Compound	Symmetry	System	Method	Result
K2CuAuCl6	I4/mmm, no. 139	ε_biax = +1.5% in the (001) plane	PBEsol	volume 25.6 Å³/atom
BiNS2Cl6	Immm, no. 71	-	HSE06+D3	mean electron mass 0.57 m_e